DFT results

Calculations on the gas-phase dissociation Htriaz⁻ → (CH3)2CHNN⁻ (as loosely held pieces) + NHiPr (parent molecule: 1,3-diisopropyltriazene) with ωB97M-V//ωB97X-D3(BJ) (remark: not checked against measurements; more diffuse functions might bind the anion more; the ion is at best metastable) yield a dissociation energy at 0 K of 0.70 eV.